Task: estimate the GGA-PBEsol result for TiTa2MoO6 (R3, rhombohedral).
Answer: reflectivity at 589 nm 43.36 %, n(589 nm) 2.968, Im(ñ) at 589 nm 2.283, n(193 nm) 2.149 and Im(ñ) at 193 nm 0.964

Q: What does GGA-PBEsol give for Pb2FeTaO6 (P4/mmm, tetragonal) (-1.2% biaxial strain in the (110) plane) (remark: not the ground state; doubtful)?
A: The reflectivity at 589 nm is 22.57 %, the n(589 nm) is 2.740, the Im(ñ) at 589 nm is 0.410, the n(193 nm) is 2.054 and the Im(ñ) at 193 nm is 1.961.

Task: estimate the DFT-LDA result for ordered Ge0.5Sn0.5STe (P-3m1, trigonal).
Answer: reflectivity at 589 nm 41.58 %, n(589 nm) 2.889, Im(ñ) at 589 nm 2.158, n(193 nm) 1.276 and Im(ñ) at 193 nm 2.028

Task: estimate the HSE06+BSE result for chalcopyrite-type CuPN2 (+2.4% biaxial strain in the (001) plane).
Answer: reflectivity at 589 nm 16.98 % and n(589 nm) 2.401